DFT results

Calculations on ZnHgSi2P4 (I-4) with PET-OMat-S (machine-learned potential) yield a mean atomic volume of 20.5 Å3/atom.
With TM, we obtain for strontium orthostannate (Cmce) a mean atomic volume of 15.0 Å3/atom.
With r2SCAN, we obtain for Y3PdNiCuSi3 (P-6) (-2.4% biaxial strain in the (0001) plane) a mean atomic volume of 17.2 Å3/atom.
With HSE06+D3(BJ), we obtain for Re2S7TeW2 (Pm) a mean atomic volume of 17.2 Å3/atom.